Task: estimate the r2SCAN result for LuRbSb₂O₇ [Imma, orthorhombic].
Answer: D_calc 7.00 g/cm³, energy above the convex hull of competing phases 64 meV atom⁻¹ and cohesive energy (E_coh) 4.88 eV/atom

Task: estimate the r2SCAN result for RuTl3H6 [R-3m].
Answer: D_calc 8.36 g/cm³, energy above the convex hull of competing phases 228 meV atom⁻¹, cohesive energy (E_coh) 2.43 eV/atom and DOS at the Fermi level 0.19 per eV per atom

Task: estimate the r2SCAN+rVV10 result for LiZnIn3Bi4 [P-43m].
Answer: D_calc 7.13 g/cm³, energy above the convex hull of competing phases 5 meV atom⁻¹, cohesive energy (E_coh) 2.50 eV/atom and DOS at the Fermi level 0.01 per eV per atom

Task: estimate the r2SCAN+rVV10 result for Sc₂SiSe₅ [C2/m, monoclinic].
Answer: D_calc 4.36 g/cm³, energy above the convex hull of competing phases 34 meV atom⁻¹ and cohesive energy (E_coh) 4.73 eV/atom

Q: What does r2SCAN give for SnRh₃ [Pm-3m, cubic]?
A: The D_calc is 11.75 g/cm³, the energy above the convex hull of competing phases is 44 meV atom⁻¹, the cohesive energy (E_coh) is 5.14 eV/atom and the DOS at the Fermi level is 0.89 per eV per atom.

Task: estimate the r2SCAN+U result for NiZnCuO₃ [Cmcm, orthorhombic].
Answer: D_calc 6.89 g/cm³ and energy above the convex hull of competing phases 117 meV atom⁻¹

Q: What does r2SCAN give for Cu₃V₅Nb₂ [P3m1, trigonal]?
A: The D_calc is 7.46 g/cm³, the energy above the convex hull of competing phases is 48 meV atom⁻¹, the cohesive energy (E_coh) is 4.78 eV/atom and the DOS at the Fermi level is 0.76 per eV per atom.

Q: What does r2SCAN give for Pd₂CaSrO₅ [P2₁2₁2, orthorhombic]?
A: The D_calc is 5.41 g/cm³ and the cohesive energy (E_coh) is 4.64 eV/atom.

Task: estimate the r2SCAN result for Sc₃LuO₆ [I2₁2₁2₁, orthorhombic].
Answer: D_calc 5.44 g/cm³, energy above the convex hull of competing phases 11 meV atom⁻¹ and cohesive energy (E_coh) 7.19 eV/atom

Q: What does r2SCAN+rVV10 give for Y2MgTe4 [Imma] (no spin)?
A: The D_calc is 5.32 g/cm³ and the cohesive energy (E_coh) is 4.39 eV/atom.

Task: estimate the r2SCAN result for perovskite NbCaO₃.
Answer: D_calc 4.92 g/cm³, energy above the convex hull of competing phases 62 meV atom⁻¹, cohesive energy (E_coh) 6.47 eV/atom and DOS at the Fermi level 0.33 per eV per atom

Task: estimate the r2SCAN result for SnAuCs₂ [I-42m, tetragonal].
Answer: D_calc 4.62 g/cm³, energy above the convex hull of competing phases 53 meV atom⁻¹ and cohesive energy (E_coh) 2.34 eV/atom

Q: What does r2SCAN give for Al₂VLa [P-1, triclinic]?
A: The D_calc is 4.95 g/cm³, the energy above the convex hull of competing phases is 92 meV atom⁻¹, the cohesive energy (E_coh) is 4.30 eV/atom and the DOS at the Fermi level is 0.73 per eV per atom.

Q: What does r2SCAN+U+rVV10 give for FeSeF7 [R3m]?
A: The D_calc is 2.74 g/cm³ and the energy above the convex hull of competing phases is 39 meV atom⁻¹.

Task: estimate the r2SCAN+rVV10 result for ZrInSbO₆ [P6₃22, hexagonal].
Answer: D_calc 6.30 g/cm³, energy above the convex hull of competing phases 175 meV atom⁻¹ and cohesive energy (E_coh) 5.45 eV/atom

Task: estimate the r2SCAN result for ScMnMg₃N₄ [P2/m, monoclinic].
Answer: D_calc 3.54 g/cm³, energy above the convex hull of competing phases 92 meV atom⁻¹ and cohesive energy (E_coh) 4.57 eV/atom

Task: estimate the r2SCAN+rVV10 result for GeSb₂Se₆ [C2/m, monoclinic].
Answer: D_calc 5.67 g/cm³, energy above the convex hull of competing phases 92 meV atom⁻¹, cohesive energy (E_coh) 3.04 eV/atom and DOS at the Fermi level 0.05 per eV per atom

Task: estimate the r2SCAN+rVV10 result for PdCuTe₃ [P2₁/m, monoclinic].
Answer: D_calc 7.48 g/cm³, energy above the convex hull of competing phases 29 meV atom⁻¹, cohesive energy (E_coh) 3.43 eV/atom and DOS at the Fermi level 0.41 per eV per atom

Q: What does r2SCAN give for IrLa₂CaO₆ [P-1, triclinic]?
A: The D_calc is 7.32 g/cm³, the energy above the convex hull of competing phases is 15 meV atom⁻¹ and the cohesive energy (E_coh) is 6.21 eV/atom.

Q: What does r2SCAN+rVV10 give for CdCu₂GeTeSe₃ [Cm, monoclinic]?
A: The D_calc is 5.84 g/cm³, the energy above the convex hull of competing phases is 18 meV atom⁻¹ and the cohesive energy (E_coh) is 3.36 eV/atom.

Task: estimate the r2SCAN+rVV10 result for RuNi₃Sb₃ [P2₁/c, monoclinic].
Answer: D_calc 9.43 g/cm³, energy above the convex hull of competing phases 38 meV atom⁻¹, cohesive energy (E_coh) 4.45 eV/atom and DOS at the Fermi level 0.49 per eV per atom

Task: estimate the r2SCAN result for Cs₂MoO₅ [P1, triclinic].
Answer: D_calc 4.31 g/cm³, energy above the convex hull of competing phases 115 meV atom⁻¹ and cohesive energy (E_coh) 4.53 eV/atom

Task: estimate the r2SCAN result for WVSi₂ [Cmme, orthorhombic].
Answer: D_calc 8.96 g/cm³, energy above the convex hull of competing phases 96 meV atom⁻¹, cohesive energy (E_coh) 5.83 eV/atom and DOS at the Fermi level 0.38 per eV per atom

Task: estimate the r2SCAN result for AuFeSr₂S₄ [Cmc2₁, orthorhombic].
Answer: D_calc 4.41 g/cm³, energy above the convex hull of competing phases 82 meV atom⁻¹ and cohesive energy (E_coh) 4.29 eV/atom

Q: What does r2SCAN+U give for RuCuLaSrO₆ [Pc, monoclinic]?
A: The D_calc is 6.56 g/cm³ and the energy above the convex hull of competing phases is 0 meV atom⁻¹.

Q: What does r2SCAN+rVV10 give for Sn₅MgN₄ [P-6m2, hexagonal]?
A: The D_calc is 7.01 g/cm³, the energy above the convex hull of competing phases is 71 meV atom⁻¹, the cohesive energy (E_coh) is 4.00 eV/atom and the DOS at the Fermi level is 0.11 per eV per atom.

Q: What does r2SCAN+rVV10 give for WSb2Se5 [P312]?
A: The D_calc is 6.70 g/cm³, the energy above the convex hull of competing phases is 46 meV atom⁻¹ and the cohesive energy (E_coh) is 3.80 eV/atom.

Task: estimate the r2SCAN+rVV10 result for NbBiO₃ [F-43m, cubic].
Answer: D_calc 7.70 g/cm³, energy above the convex hull of competing phases 162 meV atom⁻¹ and cohesive energy (E_coh) 5.72 eV/atom

Task: estimate the r2SCAN result for InZn₃Si [P-3, trigonal] (NM calculation).
Answer: D_calc 6.01 g/cm³, cohesive energy (E_coh) 2.25 eV/atom and DOS at the Fermi level 0.229 per eV per atom

Task: estimate the r2SCAN+rVV10 result for Zn₂AlO₆As [P2/c, monoclinic].
Answer: D_calc 5.29 g/cm³, energy above the convex hull of competing phases 29 meV atom⁻¹ and cohesive energy (E_coh) 4.75 eV/atom

Task: estimate the r2SCAN+rVV10 result for NiP₂Se₇ [P-1, triclinic].
Answer: D_calc 4.27 g/cm³, energy above the convex hull of competing phases 47 meV atom⁻¹ and cohesive energy (E_coh) 3.20 eV/atom

Task: estimate the r2SCAN+rVV10 result for WInBiSe₅ [P3, trigonal].
Answer: D_calc 7.36 g/cm³, energy above the convex hull of competing phases 44 meV atom⁻¹ and cohesive energy (E_coh) 3.92 eV/atom